{"formula": "SmPd2Pb", "sg": "P63/mmc", "case": "(10-12) surface", "xc": "r2SCAN", "surface energy per unit area [J m⁻²]": 1.04}
{"formula": "Nb2VS4", "sg": "Pnnm", "case": "(100) surface", "xc": "r2SCAN", "surface energy per unit area [J m⁻²]": 1.47}
{"formula": "Sr1 Zn11 (411)", "sg": "I41/amd", "xc": "r2SCAN", "surface energy per unit area [J m⁻²]": 1.16}
{"formula": "Ti3Fe3AlSb3", "sg": "Imm2", "case": "(031) surface, no spin", "xc": "r2SCAN", "remark": "may be polar", "surface energy per unit area [J m⁻²]": 1.55}
{"formula": "Cr2B", "sg": "I4/mcm", "case": "(321) surface, no spin", "xc": "r2SCAN", "surface energy per unit area [J m⁻²]": 3.90}
{"formula": "Mg1 Se2 Zn1 (001)", "sg": "P-4m2", "xc": "r2SCAN", "surface energy per unit area [J m⁻²]": 0.55}
{"formula": "zirconium nickel stannide (100)", "sg": "Pnma", "xc": "r2SCAN", "remark": "perhaps lowered by a distortion", "surface energy per unit area [J m⁻²]": 1.63}
{"formula": "B2 C2 Mg1 (001)", "sg": "Pbcm", "xc": "r2SCAN", "surface energy per unit area [J m⁻²]": 1.53}
{"formula": "I18 Mg3 Sn4 Zr1 (11-29)", "sg": "P3", "xc": "r2SCAN", "surface energy per unit area [J m⁻²]": 0.09}
{"formula": "β-niobium subnitride (20-21)", "xc": "r2SCAN", "surface energy per unit area [J m⁻²]": 2.75}
{"formula": "Ga2 Ni1 (100)", "sg": "I4/mmm", "case": "ISPIN = 1", "xc": "r2SCAN", "surface energy per unit area [J m⁻²]": 1.40}
{"formula": "Al1 Si3 Ti2 (001)", "sg": "Amm2", "xc": "r2SCAN", "surface energy per unit area [J m⁻²]": 1.64}
{"formula": "O6 Sb1 W1 Y1 (021)", "sg": "P212121", "xc": "r2SCAN", "remark": "perhaps lowered by a distortion", "surface energy per unit area [J m⁻²]": 0.50}
{"formula": "Ga2 Si1 Ta1 (001)", "sg": "I4/mmm", "xc": "r2SCAN", "surface energy per unit area [J m⁻²]": 0.53}
{"formula": "zircon-type lutetium vanadate (100)", "sg": "I41/amd", "xc": "r²SCAN+rVV10", "surface energy per unit area [J m⁻²]": 0.84}
{"formula": "La2WO6", "sg": "I41/acd", "case": "(116) surface", "xc": "r2SCAN", "surface energy per unit area [J m⁻²]": 0.63}